Q: What does ωB97X-D3(BJ) give for gaseous HfEt(NMe2)⁻ (doublet, anion of: (dimethylamido)(ethyl)hafnium) (remark: more diffuse functions might bind the anion more)?
A: The Hirshfeld charge q(Hf) is -0.20 e, the Hirshfeld charge of the ethyl ligand is -0.42 e, the Hirshfeld charge of the dimethylamido group is -0.38 e, the Hf Hirshfeld spin population is 0.96, the Hirshfeld ρ_spin(C₂H₅) is 0.02 and the integrated spin density on the dimethylamido moiety (Hirshfeld partitioning) is 0.02.

Task: estimate the ωB97X-D3(BJ) result for gaseous HfCp(NH2)3⁺ (doublet, cation of: triamido(cyclopentadienyl)hafnium).
Answer: Hirshfeld charge q(Hf) 0.75 e, sum of Hirshfeld atomic charges over the C5H5 ligand 0.17 e, lowest Hirshfeld charge on a single amido ligand -0.10 e, most positive Hirshfeld fragment charge of an amido ligand 0.09 e, Hf Hirshfeld spin population -0.04 and Hirshfeld spin on Cp 0.01

Task: estimate the ωB97X-D3(BJ) result for gaseous Hf(NEt2)3⁺ (singlet, rearranged, cation of: tris(diethylamido)hafnium).
Answer: Hirshfeld charge q(Hf) 0.70 e

Task: estimate the ωB97X-D3(BJ) result for gaseous Hf(OH)3 (name: trihydroxohafnium).
Answer: Hirshfeld charge q(Hf) 0.67 e, Hirshfeld partial charge of each hydroxide ligand -0.22 e, Hf Hirshfeld spin population 0.95 and sum of the O and H Hirshfeld spin populations in each hydroxo ligand 0.02

Task: estimate the ωB97X-D3(BJ) result for gaseous HfF4(NMe3) (name: tetrafluoro(trimethylamine)hafnium).
Answer: Hirshfeld charge q(Hf) 0.87 e, net charge on each F atom from Hirshfeld population analysis -0.28 e and Hirshfeld charge on the trimethylamine ligand 0.28 e

Q: What does ωB97X-D3(BJ) give for gaseous HfCl4(OH2)⁺ (doublet, cation of: aquatetrachlorohafnium)?
A: The Hirshfeld charge q(Hf) is 0.70 e, the minimum Hirshfeld charge on a single Cl atom is -0.10 e, the most positive Cl net atomic charge by Hirshfeld partitioning is 0.09 e, the Hirshfeld charge on the aqua ligand is 0.35 e, the Hf Hirshfeld spin population is 0.01 and the minimum Cl atomic spin population (Hirshfeld) is 0.00.

Task: estimate the ωB97X-D3(BJ) result for gaseous HfCp2F⁺ (singlet, cation of: bis(cyclopentadienyl)fluorohafnium).
Answer: Hirshfeld charge q(Hf) 0.80 e, Hirshfeld fragment charge of each Cp 0.23 e and Hirshfeld charge q(F) -0.26 e

Task: estimate the ωB97X-D3(BJ) result for gaseous HfF4(OMe2)⁺ (doublet, in loosely held pieces, cation of: (dimethyl ether)tetrafluorohafnium).
Answer: Hirshfeld charge q(Hf) 1.10 e, minimum Hirshfeld charge on a single F atom -0.26 e, most positive F net atomic charge by Hirshfeld partitioning -0.24 e, Hf Hirshfeld spin population 0.00 and integrated spin density on each F atom (Hirshfeld partitioning) 0.00

Q: What does ωB97X-D3(BJ) give for gaseous Hf(CH2SiMe3)Cl3⁺ (doublet, rearranged, cation of: trichloro(trimethylsilylmethyl)hafnium)?
A: The Hirshfeld charge q(Hf) is 0.64 e, the net charge on each Cl atom from Hirshfeld population analysis is -0.10 e, the Hf Hirshfeld spin population is 0.10 and the integrated spin density on each Cl atom (Hirshfeld partitioning) is 0.02.

Task: estimate the ωB97X-D3(BJ) result for gaseous HfCl3⁺ (singlet, cation of: hafnium trichloride).
Answer: Hirshfeld charge q(Hf) 1.08 e and net charge on each Cl atom from Hirshfeld population analysis -0.03 e

Task: estimate the ωB97X-D3(BJ) result for gaseous Hf(MeCp)Me⁺ (doublet, cation of: methyl(methylcyclopentadienyl)hafnium).
Answer: Hirshfeld charge q(Hf) 0.85 e, methylcyclopentadienyl ligand charge (Hirshfeld) 0.25 e, Hirshfeld fragment charge of the CH3 ligand -0.10 e, Hf Hirshfeld spin population 0.87, Hirshfeld spin population of the methylcyclopentadienyl group 0.12 and methyl Hirshfeld spin population 0.02

Q: What does ωB97X-D3(BJ) give for gaseous HfH2 (name: hafnium dihydride)?
A: The Hirshfeld charge q(Hf) is 0.41 e and the net charge on each H atom from Hirshfeld population analysis is -0.21 e.

Q: What does ωB97X-D3(BJ) give for gaseous HfCp(NH2)2 (name: diamido(cyclopentadienyl)hafnium)?
A: The Hirshfeld charge q(Hf) is 0.50 e, the sum of Hirshfeld atomic charges over the C5H5 ligand is -0.09 e, the sum of Hirshfeld atomic charges within each amido ligand is -0.20 e, the Hf Hirshfeld spin population is 0.82, the Hirshfeld spin on Cp is 0.14 and the Hirshfeld spin population of each amido (NH₂) group is 0.01.

Task: estimate the ωB97X-D3(BJ) result for gaseous HfHF2 (name: difluorohydridohafnium).
Answer: Hirshfeld charge q(Hf) 0.75 e, Hirshfeld charge q(H) -0.19 e, net charge on each F atom from Hirshfeld population analysis -0.28 e, Hf Hirshfeld spin population 0.96, H Hirshfeld spin population 0.02 and integrated spin density on each F atom (Hirshfeld partitioning) 0.01

Q: What does ωB97X-D3(BJ) give for gaseous HfCl3(OSiH3) (name: trichloro(siloxo)hafnium)?
A: The Hirshfeld charge q(Hf) is 0.74 e, the net charge on each Cl atom from Hirshfeld population analysis is -0.19 e and the Hirshfeld charge on the siloxo ligand is -0.18 e.

Q: What does ωB97X-D3(BJ) give for gaseous HfEt (name: ethylhafnium)?
A: The Hirshfeld charge q(Hf) is 0.20 e, the Hirshfeld charge of the ethyl ligand is -0.20 e, the Hf Hirshfeld spin population is 0.98 and the Hirshfeld ρ_spin(C₂H₅) is 0.02.